* IrRh₃ intermetallic (P4/mmm, No. 123): PET-OMat-S (machine-learned potential) heat of formation -0.01 eV per atom
* TaNi5 (F-43m): RPA@PBEsol (remark: doubtful: it includes the strain energy of another functional's geometry) heat of formation -0.18 eV per atom
* Lu₂NiZn intermetallic (Fm3̄m, No. 225): HSE06 (remark: doubtful: it includes the strain energy of another functional's geometry) heat of formation -0.36 eV per atom
* tantalum indium carbide (Ta₃InC) (Cmcm, No. 63): r²SCAN+SOC (remark: doubtful: it includes the strain energy of another functional's geometry) heat of formation -0.34 eV per atom
* CoMn₂Pd₃Ti₃Zr₃ (Cmm2, No. 35): LDA (remark: doubtful: it includes the strain energy of another functional's geometry) heat of formation -0.45 eV per atom
* strontium zinc indium germanide (SrZnInGe₂) (Imm2, No. 44): PET-OMAD-S (machine-learned potential) heat of formation -0.31 eV per atom
* InRhPdZn intermetallic (F4̄3m, No. 216): r²SCAN+rVV10 heat of formation -0.53 eV per atom
* CaK₂P₄Rb₂Sr₃ (Fmm2, No. 42): r²SCAN+D3(BJ) heat of formation -0.91 eV per atom
* α-ThSi2-type LaGe2 (I41/amd): HSE06 heat of formation -0.74 eV per atom
* CoRh3Sn8 (P422): MACE-MPA-0 (machine-learned potential) heat of formation -0.33 eV per atom
* yttrium titanium gallium germanide (Y₄Ti₄Ga₃Ge) (I4mm, No. 107): HSE06 (remark: doubtful) heat of formation -0.60 eV per atom
* sodium yttrium sulfide (NaYS₂) (P3̄m1, No. 164): r2SCAN heat of formation -2.11 eV per atom